First-principles data

Q: What does r²SCAN give for tetragonal Rh3Ir2Cu (space group P4/mmm)?
A: The unscreened Drude plasma energy is 7.01 eV, the smallest principal Drude plasma energy ħω_p is 6.26 eV, the −Re(ε)/Im(ε) at a wavelength of 633 nm is 0.84, the solar absorptance at zero transmittance is 20 %, the visible transmittance T_vis at a film thickness of 10 nm is 11 % and the spectral width of the hyperbolic regime is 0.00 eV.

Q: What does r2SCAN+rVV10 give for K2AcPaTe4 (space group P2/m)?
A: The magnetic moment per atom is 0.2 μB per atom.

Task: estimate the r²SCAN result for orthorhombic LaCo2Si4 (space group Pnma).
Answer: unscreened Drude plasma energy 2.49 eV, smallest principal Drude plasma energy ħω_p 1.36 eV, lowest plasmon energy 16.49 eV, solar absorptance at zero transmittance 49 %, visible transmittance T_vis at a film thickness of 10 nm 20 % and spectral width of the hyperbolic regime 0.00 eV

Task: estimate the r²SCAN result for A15 Nb3Sn (space group Pm-3n).
Answer: real part ε1 of the complex permittivity for 633 nm light 0.25 and imaginary part of the dielectric function at 633 nm 27

Q: What does r²SCAN give for monoclinic TlZnCrSe3 (space group P21/m)?
A: The Cr spin moment magnitude (with SOC) is 2.97 Bohr magnetons.

Task: estimate the HSE result for trigonal LaTiOsO6 (space group P312).
Answer: theoretical direct gap Eg^dir 2.85 eV

Q: What does r2SCAN+U give for monoclinic Bi2FeSnO6 (space group P21/c)?
A: The tin electric field gradient (Vzz) is 3.46 ×10²¹ V/m² and the (Vxx − Vyy)/Vzz at the Sn site is 0.47.

Q: What does r²SCAN give for orthorhombic Ru2PdGa3 (space group Cmmm)?
A: The N_4d(EF) of Ru in states/(eV·Ru atom) is 0.37, the N_4d(EF) of Pd in states/(eV·Pd atom) is 0.085, the N_4s(EF) of Ga in states/(eV·Ga atom) is 0.024 and the N_4p(EF) of Ga in states/(eV·Ga atom) is 0.081.

Task: estimate the r²SCAN result for hexagonal Zr6Si2P (space group P-62m).
Answer: ⟨V_Bader⟩(Zr) 17.0 Å3, ⟨V_Bader⟩(Si) 25.2 Å3 and ⟨V_Bader⟩(P) 22.1 Å3

Task: estimate the HSE result for monoclinic Nd4BI3Cl2 (space group C2/m) (remark: 4f levels left out).
Answer: theoretical band gap 0.0 eV

Q: What does r²SCAN give for hexagonal Ta5Ge3C (space group P63/mcm)?
A: The shortest Ta–C bond length is 2.22 Å and the shortest Ta–Ge bond length is 2.66 Å.

Task: estimate the r²SCAN result for tetragonal AgBiMo2O8 (space group I-4m2).
Answer: effective hole mass parallel to the ab plane 3.3 m0 and c-axis hole mass mh,c 4.8 m0

Q: What does r²SCAN give for tetragonal Sr2PdAl7 (space group P-4m2)?
A: The average QTAIM charge of Sr is 1.33 e, the average QTAIM charge of Pd is -1.79 e and the average QTAIM charge of Al is -0.12 e.

Q: What does HSE give for Ba2MgBi2 (space group Ibam)?
A: The theoretical direct gap Eg^dir is 1.06 eV, the theoretical band gap with SOC is 0.50 eV and the theoretical Eg^dir (with SOC) is 0.72 eV.

Q: What does r2SCAN+rVV10 give for monoclinic In5Te6 (space group C2/m)?
A: The shortest In–Te bond length is 2.98 Å.

Task: estimate the r²SCAN result for tetragonal Ca2Pd2AgIn5 (space group P4/mbm).
Answer: average QTAIM charge of Ca 1.38 e, average QTAIM charge of Pd -1.02 e, average QTAIM charge of Ag -0.30 e and average QTAIM charge of In -0.09 e